When the reaction SiH4(g) → SiH3* + H* (dissociative adsorption) at two bonded surface atoms (bare Si and bare Si) on otherwise H-saturated Si(110) (surface supercell of 1.25 nm²) is calculated with transition-state theory on rev-vdW-DF2//r2SCAN+rVV10 (remark: r2SCAN+rVV10 missed its lab check on barriers), the log10 of the rate constant in s⁻¹ from the adsorbed state at 800 °C is 10.0. We ran transition-state theory on r2SCAN+rVV10 on the reaction O-H* + MoO2Cl2 → O-MoO2Cl* + HCl (first ligand exchange) on amorphous InGaZnO4 with an areal OH density of 6.9 groups/nm² (surface supercell of 1.16 nm²) (remark: this method missed its lab check on barriers; one patch of a glass that a learned potential made; the products lie above the transition state) and found that its log10 of the rate constant in s⁻¹ from the adsorbed state at 100 °C is 4.5, its log10 of the rate constant in s⁻¹ from the adsorbed state at 200 °C is 6.2, its log10 of the rate constant in s⁻¹ from the adsorbed state at 300 °C is 7.4 and its log10 of the rate constant in s⁻¹ from the adsorbed state at 400 °C is 8.2. We ran transition-state theory on r2SCAN+rVV10 on the reaction OH* + aniline → NHPh* + H2O (surface group's replacement) on hydroxylated MgO(111) at a bridging OH density of 13.1 nm⁻² (surface supercell of 0.91 nm²) (remark: not checked against measurements; a lower path may exist; the product isn't quite the equation's) and found that its log10 of the rate constant in s⁻¹ from the adsorbed state at 100 °C is -22.0, its log10 of the rate constant in s⁻¹ from the adsorbed state at 200 °C is -14.7, its log10 of the rate constant in s⁻¹ from the adsorbed state at 300 °C is -10.0 and its log10 of the rate constant in s⁻¹ from the adsorbed state at 400 °C is -6.7. We ran transition-state theory on r2SCAN+rVV10 on the reaction C3H8(g) → CH(CH3)2* + H* (dissociative adsorption; CH(CH3)2 goes to the Si atom and H to the C atom) at two bonded surface atoms (bare Si and bare C) on 4H-SiC(11-20), otherwise H-terminated (surface supercell of 1.07 nm²) (remark: this method missed its lab check on barriers; a lower path may exist) and found that its log10 of the rate constant in s⁻¹ from the adsorbed state at 1100 °C is 8.6 and its log10 of the rate constant in s⁻¹ from the adsorbed state at 1350 °C is 9.3. We ran transition-state theory on rev-vdW-DF2//r2SCAN+rVV10 on the reaction Be (adatom) + Al (top layer) → Be (top layer) + Al (adatom) (an adatom's exchange into the top layer) on clean AlN(11-20) (1.07 nm² cell) (remark: not checked against measurements) and found that its log k (base 10, s⁻¹), 1100 °C is 9.1, its log k (base 10, s⁻¹), 1350 °C is 9.7 and its log k (base 10, s⁻¹), 1600 °C is 10.2. When the reaction N-H* + SiMe3(NHSiMe3) → N-SiMe2(NHSiMe3)* + CH4 (first ligand exchange) on NH2/NH-terminated β-Si3N4(0001) (6.0 and 6.0 nm⁻², respectively) (simulation cell of area 1.50 nm²) is calculated with transition-state theory on rev-vdW-DF2//r2SCAN+rVV10 (remark: r2SCAN+rVV10 missed its lab check on barriers), the log10 of the rate constant (s⁻¹) for reaction from the adsorbed state at 100 °C is -18.6, the log10 of the rate constant (s⁻¹) for reaction from the adsorbed state at 200 °C is -12.2, the log10 of the rate constant (s⁻¹) for reaction from the adsorbed state at 300 °C is -8.1 and the log10 of the rate constant (s⁻¹) for reaction from the adsorbed state at 400 °C is -5.2. When the reaction O-H* + (O)2AlMe* → (O)3Al* + CH4 (later ligand exchange; following O-H* + AlMe3 → O-AlMe2* + CH4 and then O-H* + O-AlMe2* → (O)2AlMe* + CH4; the grafted Al is bonded to one Al, two O and one OH of the surface) on hydroxylated α-Al2O3(0001), with 15.3 bridging OH per nm² (1.37 nm² cell) is calculated with transition-state theory on RPBE//r2SCAN+rVV10 (remark: r2SCAN+rVV10 missed its lab check on barriers), the log k (base 10, s⁻¹), 100 °C is -16.5, the log k (base 10, s⁻¹), 200 °C is -10.5, the log k (base 10, s⁻¹), 300 °C is -6.5 and the log k (base 10, s⁻¹), 400 °C is -3.8. We ran transition-state theory on ωB97M-V//r2SCAN+rVV10 on the reaction O-H* + O-GaMe2* → (O)2GaMe* + CH4 (later ligand exchange; following O-H* + GaMe3 → O-GaMe2* + CH4; the grafted Ga is bonded to one O and one OH of the surface) on hydroxylated β-Ga2O3(010), with 5.8 terminal OH and 5.8 bridging OH per nm² (1.37 nm² cell) (remark: r2SCAN+rVV10 missed its lab check on barriers) and found that its log k (base 10, s⁻¹), 100 °C is 2.3, its log k (base 10, s⁻¹), 200 °C is 4.7, its log k (base 10, s⁻¹), 300 °C is 6.2 and its log k (base 10, s⁻¹), 400 °C is 7.4. When the reaction PH3(g) → PH2* + H* (dissociative adsorption) at the two atoms of one dimer (bare Ge and bare Ge) on otherwise H-terminated Si(001)-(2×1) (surface supercell of 2.36 nm²) is calculated with transition-state theory on r2SCAN+rVV10 (remark: this method missed its lab check on barriers), the log10 of the rate constant in s⁻¹ from the adsorbed state at 800 °C is 9.2 and the log10 of the rate constant in s⁻¹ from the adsorbed state at 1000 °C is 9.7. We ran transition-state theory on rev-vdW-DF2//r2SCAN+rVV10 on the reaction Mg(C5H5)2(g) + H* → MgC5H5* + C5H6(g) (exchange with a surface group; the molecule's C atom bonds to the surface group's H atom, and the rest of the molecule stays on the surface) at a surface P atom on H-passivated InP(001) with a 2×2 reconstruction (each dimer carrying one hydrogen atom, supercell area 1.39 nm²) (remark: not checked against measurements; the products lie above the transition state) and found that its log10 of the rate constant in s⁻¹ from the adsorbed state at 400 °C is 8.4, its log10 of the rate constant in s⁻¹ from the adsorbed state at 550 °C is 9.2 and its log10 of the rate constant in s⁻¹ from the adsorbed state at 700 °C is 9.7. When the ligand transfer O* + NbF5 → O-NbF4* + F*, which hands F to a top In atom (originally bonded to 5 O) on clean In2O3(111), bixbyite (D5_3) structure (cell area 1.78 nm²) is calculated with transition-state theory on RPBE//r2SCAN+rVV10 (remark: not checked against measurements; a higher saddle may lie on the way), the log10 of the rate constant (s⁻¹) from the adsorbed state at 150 °C is 1.4, the log10 of the rate constant (s⁻¹) from the adsorbed state at 250 °C is 3.6 and the log10 of the rate constant (s⁻¹) from the adsorbed state at 350 °C is 5.0. We ran transition-state theory on rev-vdW-DF2//r2SCAN+rVV10 on the etch step *TiBr + *Br → TiBr2(g) (the Ti is an adatom, and takes Br from the terrace) on Ti(0001) with 3.4×10¹⁴ Br/cm² on its terrace (cell area 1.19 nm²) (remark: not checked against measurements; a higher saddle may lie on the way; its electronic state is in doubt; r2SCAN+rVV10's magnetism here may be an artefact; the products lie above the transition state) and found that its base-10 logarithm of the rate constant over the barrier, in s⁻¹, at 25 °C is 11.4, its base-10 logarithm of the rate constant over the barrier, in s⁻¹, at 250 °C is 11.9 and its base-10 logarithm of the rate constant over the barrier, in s⁻¹, at 600 °C is 12.2. We ran transition-state theory on ωB97M-V//r2SCAN+rVV10 on the reaction O-H* + (O)2Zr(C5H5)(NMe2)* → (O)3Zr(C5H5)* + HNMe2 (later ligand exchange; following O-H* + ZrCp(NMe2)3 → O-Zr(C5H5)(NMe2)2* + HNMe2 and then O-H* + O-Zr(C5H5)(NMe2)2* → (O)2Zr(C5H5)(NMe2)* + HNMe2; the grafted Zr is bonded to two O of the surface) on amorphous SiO2 with an areal OH density of 4.1 groups/nm² (surface supercell of 1.45 nm²) (remark: r2SCAN+rVV10 missed its lab check on barriers; may be largely strain; one patch of a glass that a learned potential made) and found that its log k (base 10, s⁻¹), 100 °C is 9.9, its log k (base 10, s⁻¹), 200 °C is 10.5, its log k (base 10, s⁻¹), 300 °C is 10.9 and its log k (base 10, s⁻¹), 400 °C is 11.1. We ran transition-state theory on r2SCAN+rVV10 on the reaction Sc (adatom) + In (top layer) → Sc (top layer) + In (adatom) (an adatom's exchange into the top layer) on InN(10-10) clean surface (surface supercell of 1.61 nm²) (remark: not checked against measurements) and found that its log k (base 10, s⁻¹), 400 °C is 11.0, its log k (base 10, s⁻¹), 550 °C is 11.4 and its log k (base 10, s⁻¹), 700 °C is 11.6. We ran transition-state theory on rev-vdW-DF2//r2SCAN+rVV10 on the reaction NH3(g) → NH2* + H* (dissociative adsorption; NH2 goes to the Al rest atom and H to the Al adatom) at an adatom and the nearest rest atom (bare Al and bare Al) on clean AlN(0001)-(2×2) surface with Al adatoms (simulation cell of area 1.00 nm²) (remark: r2SCAN+rVV10 missed its lab check on barriers) and found that its log10 of the rate constant (s⁻¹) for reaction from the adsorbed state at 1100 °C is 10.3, its log10 of the rate constant (s⁻¹) for reaction from the adsorbed state at 1350 °C is 10.7 and its log10 of the rate constant (s⁻¹) for reaction from the adsorbed state at 1600 °C is 11.0. We ran transition-state theory on r2SCAN+rVV10 on the reaction Cl* + H* → HCl(g) (recombinative desorption) at the two atoms of one dimer (Si-Cl and Si-H) on otherwise clean Si0.75Ge0.25(001)-2×1 (2.41 nm² cell) (remark: this method missed its lab check on barriers; a higher saddle may lie on the way; one random arrangement of the alloy; the products lie above the transition state; the saddle may be that of another motion; the surface rearranged as it relaxed) and found that its log k (base 10, s⁻¹), 400 °C is -4.6, its log k (base 10, s⁻¹), 600 °C is -0.2, its log k (base 10, s⁻¹), 800 °C is 2.6 and its log k (base 10, s⁻¹), 1000 °C is 4.5. We ran transition-state theory on RPBE//r2SCAN+rVV10 on the etch step *MoOF + *F → MoOF2(g) (the Mo is an adatom, and takes F from the terrace) on Mo(110) with 0.9×10¹⁴ F/cm² on its terrace (cell area 1.12 nm²) (remark: not checked against measurements; the products lie above the transition state) and found that its base-10 logarithm of the rate constant over the barrier, in s⁻¹, at 25 °C is 2.0, its base-10 logarithm of the rate constant over the barrier, in s⁻¹, at 250 °C is 6.8 and its base-10 logarithm of the rate constant over the barrier, in s⁻¹, at 600 °C is 9.3. When the reaction Al(CH3)3(g) → Al(CH3)2* + CH3* (dissociative adsorption; Al(CH3)2 goes to the N atom and CH3 to the Ga atom) at two top atoms that surface each other across a trough (bare Ga and bare N) on GaN(10-10) clean surface (surface supercell of 1.32 nm²) is calculated with transition-state theory on HSE06-D3(BJ)//r2SCAN+rVV10 (remark: r2SCAN+rVV10 missed its lab check on barriers), the log10 of the rate constant in s⁻¹ from the adsorbed state at 700 °C is 11.6, the log10 of the rate constant in s⁻¹ from the adsorbed state at 900 °C is 11.7 and the log10 of the rate constant in s⁻¹ from the adsorbed state at 1100 °C is 11.7. We ran transition-state theory on HSE06-D3(BJ)//r2SCAN+rVV10 on the reaction CH3* + H* → CH4(g) (recombinative desorption) at two bonded surface atoms (Ga-CH3 and N-H) on otherwise clean GaN(10-10), with one Al atom in the nearest like top site that isn't bonded to the site (surface supercell of 1.32 nm²) (remark: r2SCAN+rVV10 missed its lab check on barriers) and found that its log k (base 10, s⁻¹), 700 °C is 1.1, its log k (base 10, s⁻¹), 900 °C is 3.2 and its log k (base 10, s⁻¹), 1100 °C is 4.7. When the reaction P (adatom) + As (top layer) → P (top layer) + As (adatom) (an adatom's exchange into the top layer) on InAs(110) clean surface (surface supercell of 1.57 nm²) is calculated with transition-state theory on r2SCAN+rVV10 (remark: not checked against measurements; a lower path may exist), the log k (base 10, s⁻¹), 400 °C is 8.5, the log k (base 10, s⁻¹), 550 °C is 9.2 and the log k (base 10, s⁻¹), 700 °C is 9.7. When the reaction O-H* + AlMe2Cl → O-AlMeCl* + CH4 (first ligand exchange) on hydroxylated m-ZrO2(001) with 7.5 bridging OH groups per nm² (surface supercell of 1.07 nm²) is calculated with transition-state theory on RPBE//r2SCAN+rVV10 (remark: r2SCAN+rVV10 missed its lab check on barriers), the log10 of the rate constant in s⁻¹ from the adsorbed state at 100 °C is 5.9, the log10 of the rate constant in s⁻¹ from the adsorbed state at 200 °C is 7.3, the log10 of the rate constant in s⁻¹ from the adsorbed state at 300 °C is 8.3 and the log10 of the rate constant in s⁻¹ from the adsorbed state at 400 °C is 8.9. When the etch step *Hf + *OH + HF(g) + HF(g) → *Hf-F + HF(g) + H2O(g) (HF turning OH into H2O, with a second HF as the proton's relay) on monoclinic HfO2(-111), hydroxylated (2.3 nm⁻² terminal OH, 2.3 nm⁻² bridging OH, 2.3 nm⁻² H2O) (cell area 1.31 nm²) is calculated with transition-state theory on HSE06-D3(BJ)//r2SCAN+rVV10 (remark: not checked against measurements; a barrierless path may exist; a higher saddle may lie on the way; a lower path may exist; the products lie above the transition state; the saddle covers only a later part of the step), the log10 of the rate constant of crossing the barrier in s⁻¹ from the start of the path, 25 °C is 11.8. We ran transition-state theory on RPBE//r2SCAN+rVV10 on the reaction GaCH3(g) + H* → GaH(CH3)* (insertion in a surface bond) at a surface In atom on InN(0001) with adsorbed H (θ_H = 0.75 ML, cell area 1.30 nm²) (remark: not checked against measurements) and found that its log10 of the rate constant in s⁻¹ from the adsorbed state at 400 °C is 6.4, its log10 of the rate constant in s⁻¹ from the adsorbed state at 550 °C is 7.6 and its log10 of the rate constant in s⁻¹ from the adsorbed state at 700 °C is 8.4. We ran transition-state theory on RPBE//r2SCAN+rVV10 on the etch step *RhF2 + *F → RhF3(g) (the Rh is an adatom, and takes F from the terrace) on Rh(111) with 9.1×10¹⁴ F/cm² on its terrace (cell area 0.99 nm²) (remark: not checked against measurements; a higher saddle may lie on the way; its electronic state is in doubt; r2SCAN+rVV10's magnetism here may be an artefact; the products lie above the transition state) and found that its base-10 logarithm of the rate constant over the barrier, in s⁻¹, at 25 °C is 10.8, its base-10 logarithm of the rate constant over the barrier, in s⁻¹, at 250 °C is 11.5 and its base-10 logarithm of the rate constant over the barrier, in s⁻¹, at 600 °C is 11.8. We ran transition-state theory on r2SCAN+rVV10 on the etch step *NbCl2 + *Cl → NbCl3(g) (the Nb is an adatom, and takes Cl from the terrace) on Nb(110) with 3.3 Cl per nm² on its terrace (1.23 nm² cell) (remark: not checked against measurements; the products lie above the transition state) and found that its base-10 logarithm of the rate constant over the barrier, in s⁻¹, at 25 °C is 2.5, its base-10 logarithm of the rate constant over the barrier, in s⁻¹, at 250 °C is 7.0 and its base-10 logarithm of the rate constant over the barrier, in s⁻¹, at 600 °C is 9.4. We ran transition-state theory on RPBE//r2SCAN+rVV10 on the etch step *PtF + *F → PtF2(g) (the Pt is an adatom, and takes F from the terrace) on Pt(111) with 0.9×10¹⁴ F/cm² on its terrace (cell area 1.07 nm²) (remark: not checked against measurements; its electronic state is in doubt; the products lie above the transition state) and found that its base-10 logarithm of the rate constant over the barrier, in s⁻¹, at 25 °C is 9.1, its base-10 logarithm of the rate constant over the barrier, in s⁻¹, at 250 °C is 10.4 and its base-10 logarithm of the rate constant over the barrier, in s⁻¹, at 600 °C is 11.1. We ran transition-state theory on HSE06-D3(BJ)//r2SCAN+rVV10 on the ligand transfer F* + AlCl(CH3)2 → CH3* + AlFCl(CH3), which hands CH3 to a top Hf atom (originally bonded to 6 F) on HfOF2 in the amorphous phase (cell area 1.39 nm²) (remark: r2SCAN+rVV10 missed its lab check on barriers; a higher saddle may lie on the way; a lower path may exist; one site of one small amorphous model; the barrier may be largely the molecule's release from another site; the products lie above the transition state) and found that its log10 of the rate constant (s⁻¹) from the adsorbed state at 150 °C is -4.1, its log10 of the rate constant (s⁻¹) from the adsorbed state at 250 °C is -1.0 and its log10 of the rate constant (s⁻¹) from the adsorbed state at 350 °C is 1.0. We ran transition-state theory on RPBE//r2SCAN+rVV10 on the reaction N (adatom) + As (top layer) → N (top layer) + As (adatom) (an adatom's exchange into the top layer) on InAs(110) clean surface (surface supercell of 1.57 nm²) (remark: not checked against measurements) and found that its decadic logarithm of the kinetic constant in 1/s for an intermediate crossing the barrier at 400 °C is 5.8, its decadic logarithm of the kinetic constant in 1/s for an intermediate crossing the barrier at 550 °C is 7.0 and its decadic logarithm of the kinetic constant in 1/s for an intermediate crossing the barrier at 700 °C is 7.9. We ran transition-state theory on RPBE//r2SCAN+rVV10 on the reaction C (adatom) + Si (top layer) → C (top layer) + Si (adatom) (an adatom's exchange into the top layer) on clean Si0.5Ge0.5(001)-(2×1) at the in-plane lattice constant of Si (−2.0% strain) (surface supercell of 2.36 nm²) (remark: not checked against measurements; one random arrangement of the alloy) and found that its log k (base 10, s⁻¹), 400 °C is 6.1, its log k (base 10, s⁻¹), 600 °C is 7.7, its log k (base 10, s⁻¹), 800 °C is 8.7 and its log k (base 10, s⁻¹), 1000 °C is 9.4. When the etch step *RuOCl2 + *Cl → RuOCl3(g) (the Ru is an adatom, and takes Cl from the terrace) on Ru(0001) with 4.0×10¹⁴ Cl/cm² on its terrace (cell area 1.01 nm²) is calculated with transition-state theory on r2SCAN+rVV10 (remark: not checked against measurements; the products lie above the transition state; the saddle may be that of another motion), the base-10 logarithm of the rate constant over the barrier, in s⁻¹, at 25 °C is 3.0, the base-10 logarithm of the rate constant over the barrier, in s⁻¹, at 250 °C is 7.1 and the base-10 logarithm of the rate constant over the barrier, in s⁻¹, at 600 °C is 9.3. When the reaction C (second layer) + Ge (top layer) → C (top layer) + Ge (second layer) (direct exchange between the top two layers; the two bonded atoms swap places directly, with no adatom or vacancy to help) on Ge(001) surface with a 2×1 surface unit cell and H termination (surface supercell of 2.56 nm²) is calculated with transition-state theory on RPBE//r2SCAN+rVV10 (remark: not checked against measurements; a structure isn't fully relaxed; the path was followed in a higher electronic state), the log k (base 10, s⁻¹), 300 °C is -8.9, the log k (base 10, s⁻¹), 400 °C is -5.6 and the log k (base 10, s⁻¹), 500 °C is -3.0. When the reaction O-H* + O-GaEt2* → (O)2GaEt* + C2H6 (later ligand exchange; following O-H* + GaEt3 → O-GaEt2* + C2H6; the grafted Ga is bonded to one O and one OH of the surface) on hydroxylated wurtzite ZnO(0001), with 5.6 bridging OH per nm² (1.08 nm² cell) is calculated with transition-state theory on rev-vdW-DF2//r2SCAN+rVV10 (remark: r2SCAN+rVV10 missed its lab check on barriers; may be largely strain; the polar slab has an unscreened field), the log k (base 10, s⁻¹), 100 °C is -2.6, the log k (base 10, s⁻¹), 200 °C is 0.6, the log k (base 10, s⁻¹), 300 °C is 2.7 and the log k (base 10, s⁻¹), 400 °C is 4.2.